Simulation summary

TiAuCuIn (space group F-43m, cubic) was studied in PBEsol, where its lowest optical phonon at the zone centre (negative if imaginary) equals 104.6 cm⁻¹.
Within SevenNet-0 (machine-learned potential), Hf2TiSi2 (space group P4/mbm, tetragonal) is found to have a lowest optical phonon at the zone centre (negative if imaginary) of 65.09 cm⁻¹.
Mn4GaC2As (space group P-6m2, hexagonal) was studied in PBEsol, where its lowest optical phonon at the zone centre (negative if imaginary) equals 95.20 cm⁻¹.
Within PET-OMAD-S (machine-learned potential), Mg2CdSe2Te (space group Cmc21) is found to have a lowest optical phonon at the zone centre (negative if imaginary) of 35.54 cm⁻¹.
Within PBEsol, AgAl6 (space group R-3m, rhombohedral) is found to have a lowest optical phonon at the zone centre (negative if imaginary) of 55.79 cm⁻¹.
Within MACE-MPA-0 (machine-learned potential), YNi2Zn4 (space group P42/mnm, tetragonal) is found to have a lowest optical phonon at the zone centre (negative if imaginary) of 70.73 cm⁻¹.
Ca5Zn4Ge (space group P4/mmm, tetragonal) was studied in PET-OMat-S (machine-learned potential), where its lowest optical phonon at the zone centre (negative if imaginary) equals 48.88 cm⁻¹.
Na4AgCl5 (space group R-3m, rhombohedral) was studied in PET-MAD-S 1.6 (machine-learned potential), where its lowest optical phonon at the zone centre (negative if imaginary) equals 46.46 cm⁻¹.
NaAcPb2S4 (space group I4/mmm, tetragonal) was studied in PET-OMat-S (machine-learned potential), where its lowest optical phonon at the zone centre (negative if imaginary) equals -27.75 cm⁻¹.
MgTl2SiTe4 (space group I-42m, tetragonal) was studied in PBEsol, where its lowest optical phonon at the zone centre (negative if imaginary) equals 27.62 cm⁻¹.
Within PBEsol, ordered In0.8Ga0.2As (space group I-4, tetragonal) is found to have a lowest optical phonon at the zone centre (negative if imaginary) of 60.93 cm⁻¹.
MgTi2Nb (space group P4/mmm) was studied in PBEsol, where its lowest optical phonon at the zone centre (negative if imaginary) equals 156.8 cm⁻¹.
ScTi2N2 (space group Immm) was studied in PET-MAD-S 1.6 (machine-learned potential), where its lowest optical phonon at the zone centre (negative if imaginary) equals 238.2 cm⁻¹.
Within PET-MAD-S 1.6+D3(BJ) (machine-learned potential), Cu2HgGeS2Se2 (space group Fmm2, orthorhombic) is found to have a lowest optical phonon at the zone centre (negative if imaginary) of 38.31 cm⁻¹.
Within PET-OMAD-S (machine-learned potential), Rb2PdBr4Cl2 (space group I4/mmm, tetragonal) is found to have a lowest optical phonon at the zone centre (negative if imaginary) of 22.10 cm⁻¹.
Within PET-OMAD-S (machine-learned potential), Ba3Mg4La (space group P4/mmm) is found to have a lowest optical phonon at the zone centre (negative if imaginary) of 39.49 cm⁻¹.